DFT results

r2SCAN+rVV10 run on Si2N3H in Cmc21, #36, (110) face finished: surface formation energy = 1.99 J/m²
optB86b-vdW run on PdSe4S2I2 in P-1 (remark: the crystal is unstable) finished: reaction energy for release of solid iodine = -0.235 eV per I atom
r2SCAN run on BaNiH3 in P63/mmc, #194 (remark: the magnetic order is undecided) finished: net spin moment = 0.00 μ_B/atom
r2SCAN run on MnFe2Ga3 in C2/m, #12 finished: elastic shear modulus = 64 GPa, Young modulus = 165 GPa
r2SCAN+rVV10, without spin-orbit coupling, over all directions run on SiAs4S8 in F-43m, #216 finished: electron effective mass m* = 0.36 m_0
r2SCAN+rVV10 run on MgGeP2 in I-42d finished: net spin moment = 0.00 μ_B/atom
the Wannier-Mott model (on r2SCAN's masses and permittivity) run on ordered Mg0.25Zn0.75S in P-43m, #215 (remark: by the Wannier-Mott model) finished: lowest singlet exciton binding energy based on G0W0 quasiparticle energies = 0.0803 eV
PBE0 run on Ba2CuF6 in Cmce, #64 finished: computed E_g^dir = 5.73 eV, crystal density = 5.39 g/cc, E_hull (compound itself excluded from the hull) = 7 meV per atom